{"compound": "melt-quenched amorphous 69.3Al₂O₃–24.6TiO₂–6.1La₂O₃ (mol%)", "method": "r2SCAN+rVV10", "remark": "a learned potential made the glass", "density [g/cm³]": 3.58}
{"compound": "melt-quenched amorphous Sb₃₃As₁₉Te₄₈", "method": "r2SCAN with HSE06's shift", "remark": "a learned potential made the glass", "refractive index at 1550 nm": 5.040}
{"compound": "melt-quenched amorphous Sb₃₄Ge₂₉Te₃₇", "method": "r2SCAN+rVV10", "remark": "a learned potential made the glass; this method failed its lab check; its conductivities tend to be low", "Allen-Feldman thermal conductivity (600 K) [W/(m K)]": 0.159}
{"compound": "melt-quenched amorphous Al₀.₅₂B₀.₄₈O₀.₆₁₄N₀.₅₉", "method": "r2SCAN+rVV10", "remark": "a learned potential made the glass", "harmonic heat capacity (500 K) [J/(g K)]": 1.11, "harmonic heat capacity (600 K) [J/(g K)]": 1.20}